DFT results

When a substrate-free ultrathin HfO2 film (polar orthorhombic Pmn21 parent phase, (011) orientation, 5 cation layers) (indexed on a 3.4 × 5.1 × 3.8 Å cell, with 1 × (OH⁻ added on the positive face and H⁺ added on the negative face) per 43 Å² cell, faces named by its polarization as cut) is calculated with LDA on r2SCAN+rVV10 geometries (remark: not checked against measurements), the bulk energy of the parent phase with respect to monoclinic P21/c bulk is 101.0 meV per cation. We ran r2SCAN on r2SCAN+rVV10 geometries on a freestanding (010)-oriented antipolar Pbca Hf0.5Zr0.5O2 thin film with a thickness of 2 cation layers (Miller indices referred to a 10.0 × 5.2 × 5.1 Å cell, alternating Hf and Zr planes, clean surface) (remark: not checked against measurements) and found that its bulk energy of the parent phase with respect to monoclinic P21/c bulk is 40.9 meV per cation. We ran r2SCAN+rVV10 on a freestanding (101)-oriented ZrO2 thin film 8 cation layers thick, cut from the ferroelectric orthorhombic Pca2_1 phase (top and bottom surfaces each losing 2 O per 37 Å² cell and gaining 2 F per O lost, polar direction c) (remark: not checked against measurements) and found that its bulk energy of the parent phase with respect to monoclinic P21/c bulk is 34.8 meV per cation.